First-principles data

HISS run on N-decorated O vacancy near the Al2O3 interface on the As-terminated In0.5Ga0.5As(001) surface, 1.0 Å into the amorphous Al2O3 from interface 1, the upper As-terminated (001) face of In0.5Ga0.5As against Al2O3 (remark: one site in one model; a metastable level in HSE06; the same calculation in HSE06 missed its lab check) finished: thermodynamic charge transition level ε(+1/0) referenced to the In0.5Ga0.5As valence band maximum = 0.12 eV